Calculated properties

r2SCAN+U, quasi-harmonic to first order predicts that Ni4MgO8 (R-3m, rhombohedral) has an αV/3 (300 K, r2SCAN+U) of 6.8 10⁻⁶/K, a r²SCAN+U average coefficient of linear thermal expansion between 300 and 1000 K of 8.6 10⁻⁶/K, an average Grüneisen parameter at 300 K (r2SCAN+U) of 0.76 and a (∂p/∂T)_V (300 K, r2SCAN+U) of 2.08 MPa/K.
r2SCAN+U, quasi-harmonic to first order predicts that Cu3SrO4 (Cmmm, orthorhombic) has an αV/3 (300 K, r2SCAN+U) of 12.0 10⁻⁶/K, a r²SCAN+U average coefficient of linear thermal expansion between 300 and 1000 K of 13.3 10⁻⁶/K, an average Grüneisen parameter at 300 K (r2SCAN+U) of 0.97 and a (∂p/∂T)_V (300 K, r2SCAN+U) of 2.47 MPa/K.
r2SCAN+U, quasi-harmonic to first order gives Tb2NiMnO6 (P21/c) an αV/3 (300 K, r2SCAN+U) of 7.5 10⁻⁶/K, a r²SCAN+U average coefficient of linear thermal expansion between 300 and 1000 K of 8.92 10⁻⁶/K, an average Grüneisen parameter at 300 K (r2SCAN+U) of 1.46 and a (∂p/∂T)_V (300 K, r2SCAN+U) of 4.28 MPa/K.
r2SCAN+U+rVV10, quasi-harmonic to first order predicts that MnBr2 (P-3m1) has an αV/3 (300 K, r2SCAN+U) of 22.9 10⁻⁶/K, an average Grüneisen parameter at 300 K (r2SCAN+U) of 0.86 and a (∂p/∂T)_V (300 K, r2SCAN+U) of 1.27 MPa/K.
r2SCAN+U, quasi-harmonic to first order predicts that NiMg3O4 (Pm-3m, cubic) has an αV/3 (300 K, r2SCAN+U) of 10.4 10⁻⁶/K, a r²SCAN+U average coefficient of linear thermal expansion between 300 and 1000 K of 12.49 10⁻⁶/K, an average Grüneisen parameter at 300 K (r2SCAN+U) of 1.58 and a (∂p/∂T)_V (300 K, r2SCAN+U) of 5.33 MPa/K.
r2SCAN+U, quasi-harmonic to first order gives MnCuO2 (C2/m, monoclinic) an αV/3 (300 K, r2SCAN+U) of 7.4 10⁻⁶/K, a r²SCAN+U average coefficient of linear thermal expansion between 300 and 1000 K of 8.6 10⁻⁶/K, an average Grüneisen parameter at 300 K (r2SCAN+U) of 0.86 and a (∂p/∂T)_V (300 K, r2SCAN+U) of 2.38 MPa/K.
r2SCAN+U, quasi-harmonic to first order gives CoLi4TeO6 (C2, monoclinic) an αV/3 (300 K, r2SCAN+U) of 17.8 10⁻⁶/K, an average Grüneisen parameter at 300 K (r2SCAN+U) of 1.42 and a (∂p/∂T)_V (300 K, r2SCAN+U) of 4.77 MPa/K.
r2SCAN+U, quasi-harmonic to first order gives murdochite-type MnNi6O8 (Fm-3m, cubic) an αV/3 (300 K, r2SCAN+U) of 9.1 10⁻⁶/K, a r²SCAN+U average coefficient of linear thermal expansion between 300 and 1000 K of 10.6 10⁻⁶/K, an average Grüneisen parameter at 300 K (r2SCAN+U) of 1.47 and a (∂p/∂T)_V (300 K, r2SCAN+U) of 4.88 MPa/K.